Simulation summary

ZrGeC2 in P3m1, #156, in the ZrSiC2 lattice
functional: HSE06
calculated band gap E_g: 1.79 eV

MgHgSi2P4 in I-4, #82
functional: PBEsol
effective mass of electrons: 0.27 mₑ

MgZn3SeSTe2 in Pm, #6
functional: r2SCAN
formation energy: -0.83 eV/atom

Al2NP in P3m1, #156
functional: PET-OMat-S (machine-learned potential)
isotropic shear modulus μ (Hill approximation): 59.82 GPa
E_Hill: 152.5 GPa
second-order elastic constant C11: 182.7 GPa
second-order elastic constant C12: 61.05 GPa
second-order elastic constant C13: 74.03 GPa
second-order elastic constant C33: 244.8 GPa